Simulation summary

crystal	system	functional	remark	result
amorphous In-Ga-Zn oxide (In:Ga:Zn = 1:2:1)	O atom (bonded to 1 In and 2 Ga; 2.71 Å from the defect) at an O vacancy holding one H (charge -1; as H on metal; the missing O was bonded to 1 In and 2 Ga; nearest metals Ga at 1.7 Å, Ga at 2.1 Å, Ga at 2.5 Å, In at 3.2 Å and In at 3.4 Å)	LAK on r2SCAN geometries	such values missed their lab check; a learned potential made the glass; metals trap two of the electrons, and in HSE06 such forms are almost never as stable as charge +1; includes a lasting rearrangement of the glass	quadrupole coupling C_Q of ¹⁷O 5.27 MHz
amorphous 1:4:1 indium-gallium-zinc oxide	O atom (bonded to 1 In, 2 Ga and 1 Zn; 2.43 Å from the defect) at interstitial H (charge -1; as H on metal; nearest metals Ga at 1.7 Å, Ga at 1.8 Å, Ga at 2.6 Å, Zn at 2.7 Å and In at 3.1 Å)	HSE06 on r2SCAN geometries	such values missed their lab check; a learned potential made the glass; usually not the lowest form at this charge	quadrupole coupling C_Q of ¹⁷O -3.34 MHz
non-crystalline In-Ga oxide of metal composition In:Ga = 1:2	O atom (bonded to 1 In and 3 Ga at 1.90 to 2.24 Å), quenched structure 3, no defects	HSE06 on r2SCAN geometries	such values missed their lab check; a learned potential made the glass	quadrupole coupling C_Q of ¹⁷O 1.64 MHz
non-crystalline In-Ga oxide of metal composition In:Ga = 1:5	O atom (bonded to 2 In and 1 Ga; 2.56 Å from the defect) at interstitial H (charge +1; as a hydroxyl; nearest metals Ga at 2.3 Å, In at 2.6 Å, Ga at 2.7 Å, In at 2.9 Å and In at 2.9 Å)	LAK on r2SCAN geometries	such values missed their lab check; a learned potential made the glass	quadrupole coupling C_Q of ¹⁷O 5.08 MHz
a-InGaZnO4 obtained at a quenching rate of 3 K ps⁻¹	O atom (neighbours Ga at 1.77 Å (which has 3 O), Zn at 1.96 Å (4 O), In at 2.19 Å (5 O); 3.48 Å from the defect) at an O vacancy (charge +2; the missing O was bonded to 1 Ga and 2 Zn; nearest metals Zn at 2.2 Å, Ga at 2.7 Å, Zn at 2.8 Å, Zn at 3.0 Å and Ga at 3.5 Å)	LAK on r2SCAN geometries	such values missed their lab check; a learned potential made the glass; includes a lasting rearrangement of the glass	quadrupole coupling C_Q of ¹⁷O -4.10 MHz; field-gradient asymmetry η 0.44
amorphous 1:1:4 indium-gallium-zinc oxide	O atom (bonded to 1 Ga and 3 Zn at 1.85 to 2.19 Å), quenched structure 5, no defects	DFT-r2SCAN	such values missed their lab check; a learned potential made the glass	quadrupole coupling C_Q of ¹⁷O -2.98 MHz; field-gradient asymmetry η 0.55
amorphous 2:1:2 indium-gallium-zinc oxide	O atom (bonded to 3 In and 1 Zn; 2.72 Å from the defect) at an O vacancy holding one H (charge +1; as H on metal; the missing O was bonded to 3 In and 1 Zn; nearest metals In at 1.8 Å, Zn at 2.0 Å, In at 2.2 Å, Ga at 3.5 Å and Zn at 3.7 Å)	DFT-r2SCAN	such values missed their lab check; a learned potential made the glass; includes a lasting rearrangement of the glass	quadrupole coupling C_Q of ¹⁷O -2.44 MHz; field-gradient asymmetry η 0.29
amorphous In-Zn oxide (In:Zn = 5:1)	O atom (neighbours In at 2.10 Å (which has 5 O), In at 2.11 Å (5 O), In at 2.14 Å (5 O); 1.68 Å from the defect) at an O vacancy (charge +2; the missing O was bonded to 3 In and 1 Zn; nearest metals In at 2.2 Å, In at 2.3 Å, Zn at 2.7 Å, In at 2.7 Å and In at 3.4 Å)	DFT-r2SCAN	such values missed their lab check; a learned potential made the glass	quadrupole coupling C_Q of ¹⁷O 5.21 MHz; field-gradient asymmetry η 0.21
non-crystalline In-Zn oxide of metal composition In:Zn = 1:5	O atom (bonded to 2 In and 2 Zn; 3.48 Å from the defect) at interstitial H (charge -1; as a hydroxyl; nearest metals Zn at 2.0 Å, Zn at 2.3 Å, Zn at 2.5 Å, Zn at 2.5 Å and Zn at 2.8 Å)	HSE06 on r2SCAN geometries	such values missed their lab check; a learned potential made the glass; it may ionize in a larger cell; metals trap two of the electrons, and in HSE06 such forms are almost never as stable as charge +1	quadrupole coupling C_Q of ¹⁷O -1.78 MHz
amorphous 1:3:2 indium-gallium-zinc oxide	O atom (bonded to 3 Ga at 1.83 to 1.92 Å), quenched structure 8, no defects	DFT-r2SCAN	such values missed their lab check; a learned potential made the glass	quadrupole coupling C_Q of ¹⁷O 6.55 MHz; field-gradient asymmetry η 0.05
amorphous In-Ga oxide (In:Ga = 3:1)	O atom (bonded to 3 In at 2.05 to 2.12 Å), defect-free, quenched sample 5	HSE06 on r2SCAN geometries	such values missed their lab check; a learned potential made the glass	quadrupole coupling C_Q of ¹⁷O 4.81 MHz
non-crystalline In-Ga oxide of metal composition In:Ga = 2:1	O atom (bonded to 1 In and 2 Ga; 2.71 Å from the defect) at interstitial H (charge -1; as a hydroxyl; nearest metals In at 2.6 Å, In at 2.6 Å, In at 2.6 Å, Ga at 2.8 Å and In at 2.9 Å)	DFT-r2SCAN	such values missed their lab check; a learned potential made the glass; it may ionize in a larger cell; metals trap two of the electrons, and in HSE06 such forms are almost never as stable as charge +1	quadrupole coupling C_Q of ¹⁷O 4.58 MHz; field-gradient asymmetry η 0.51
amorphous In-Zn oxide (In:Zn = 1:2)	O atom (bonded to 4 Zn; 2.83 Å from the defect) at an O vacancy holding two H (charge 0; as two H on metals; the missing O was bonded to 2 In and 2 Zn; nearest metals Zn at 1.9 Å, In at 2.4 Å, Zn at 2.6 Å, In at 2.8 Å and Zn at 3.0 Å)	DFT-r2SCAN	such values missed their lab check; a learned potential made the glass	quadrupole coupling C_Q of ¹⁷O -3.87 MHz; field-gradient asymmetry η 0.54
non-crystalline Ga-Zn oxide of metal composition Ga:Zn = 2:1	O atom (bonded to 2 Ga and 1 Zn; 2.79 Å from the defect) at an O vacancy holding one H (charge -1; as H on metal; the missing O was bonded to 2 Ga and 2 Zn; nearest metals Ga at 1.6 Å, Ga at 2.1 Å, Zn at 2.4 Å, Zn at 3.3 Å and Zn at 3.4 Å)	HSE06 on r2SCAN geometries	such values missed their lab check; a learned potential made the glass; metals trap two of the electrons; includes a lasting rearrangement of the glass	quadrupole coupling C_Q of ¹⁷O 5.11 MHz
non-crystalline Ga-Zn oxide of metal composition Ga:Zn = 1:1	O atom (bonded to 1 Ga and 3 Zn; 3.87 Å from the defect) at an O vacancy holding one H (charge -1; as H on metal; the missing O was bonded to 2 Ga and 2 Zn; nearest metals Ga at 1.1 Å, Ga at 1.7 Å, Zn at 2.3 Å, Zn at 2.4 Å and Zn at 3.5 Å)	DFT-r2SCAN	such values missed their lab check; a learned potential made the glass; metals trap two of the electrons	quadrupole coupling C_Q of ¹⁷O -3.15 MHz; field-gradient asymmetry η 0.43
non-crystalline In-Zn oxide of metal composition In:Zn = 1:3	O atom (bonded to 2 In and 2 Zn; to 2 In and 1 Zn without the defect; 3.83 Å from the defect) at interstitial H (charge +1; as a hydroxyl; nearest metals Zn at 2.3 Å, Zn at 2.4 Å, Zn at 2.5 Å, Zn at 2.8 Å and In at 3.3 Å)	LAK on r2SCAN geometries	such values missed their lab check; a learned potential made the glass; includes a lasting rearrangement of the glass; the sign means little, as η is near 1	quadrupole coupling C_Q of ¹⁷O -2.61 MHz
amorphous In-Ga-Zn oxide (In:Ga:Zn = 2:3:1)	O atom (bonded to 4 In; 3.43 Å from the defect) at interstitial H (charge -1; as a hydroxyl; nearest metals In at 2.6 Å, In at 2.7 Å, In at 2.7 Å, In at 2.8 Å and In at 2.9 Å)	HSE06 on r2SCAN geometries	such values missed their lab check; a learned potential made the glass; it may ionize in a larger cell; metals trap two of the electrons, and in HSE06 such forms are almost never as stable as charge +1; includes a lasting rearrangement of the glass	quadrupole coupling C_Q of ¹⁷O -1.68 MHz
non-crystalline Ga-Zn oxide of metal composition Ga:Zn = 5:1	O atom (bonded to 3 Ga; 3.94 Å from the defect) at interstitial H (charge -1; as a hydroxyl; nearest metals Ga at 2.4 Å, Ga at 2.5 Å, Ga at 2.8 Å, Ga at 3.0 Å and Ga at 3.2 Å)	LAK on r2SCAN geometries	such values missed their lab check; a learned potential made the glass; metals trap two of the electrons; includes a lasting rearrangement of the glass	quadrupole coupling C_Q of ¹⁷O 3.59 MHz
amorphous In-Zn oxide (In:Zn = 2:1)	O atom (bonded to 3 In; 3.03 Å from the defect) at an O vacancy (charge +2; the missing O was bonded to 2 In and 1 Zn; nearest metals In at 2.1 Å, Zn at 2.4 Å, In at 3.0 Å, Zn at 3.0 Å and In at 3.2 Å)	HSE06 on r2SCAN geometries	such values missed their lab check; a learned potential made the glass; includes a lasting rearrangement of the glass	quadrupole coupling C_Q of ¹⁷O 4.82 MHz
amorphous 2:1:3 indium-gallium-zinc oxide	O atom (bonded to 1 In and 3 Zn; 3.92 Å from the defect) at an O vacancy holding one H (charge +1; as H on metal; the missing O was bonded to 1 In, 1 Ga and 1 Zn; nearest metals Zn at 1.9 Å, In at 2.2 Å, In at 3.0 Å, Zn at 3.1 Å and Zn at 3.1 Å)	HSE06 on r2SCAN geometries	such values missed their lab check; a learned potential made the glass; includes a lasting rearrangement of the glass	quadrupole coupling C_Q of ¹⁷O -3.11 MHz
In2O3 in the amorphous state	O atom (bonded to 3 In at 2.05 to 2.17 Å), quenched structure 5, no defects	DFT-r2SCAN	such values missed their lab check; a learned potential made the glass	quadrupole coupling C_Q of ¹⁷O 5.35 MHz; field-gradient asymmetry η 0.27
non-crystalline Ga-Zn oxide of metal composition Ga:Zn = 1:2	O atom (bonded to 1 Ga and 2 Zn; 2.01 Å from the defect) at interstitial H (charge +1; as a hydroxyl; nearest metals Ga at 2.4 Å, Zn at 2.5 Å, Zn at 2.6 Å, Zn at 2.8 Å and Ga at 2.9 Å)	HSE06 on r2SCAN geometries	such values missed their lab check; a learned potential made the glass; includes a lasting rearrangement of the glass	quadrupole coupling C_Q of ¹⁷O 4.27 MHz
amorphous 1:3:6 indium-gallium-zinc oxide	O atom (bonded to 2 Ga and 2 Zn at 1.86 to 2.16 Å), quenched structure 5, no defects	DFT-r2SCAN	such values missed their lab check; a learned potential made the glass	quadrupole coupling C_Q of ¹⁷O 4.33 MHz; field-gradient asymmetry η 0.54
amorphous 10:1:1 indium-gallium-zinc oxide	O atom (bonded to 3 In and 1 Ga; 2.70 Å from the defect) at an O vacancy holding two H (charge +2; as one H on metal and a hydroxyl; the missing O was bonded to 3 In and 1 Ga; nearest metals Ga at 1.8 Å, In at 2.2 Å, In at 2.5 Å, In at 2.8 Å and In at 3.6 Å)	HSE06 on r2SCAN geometries	such values missed their lab check; a learned potential made the glass; includes a lasting rearrangement of the glass	quadrupole coupling C_Q of ¹⁷O -2.95 MHz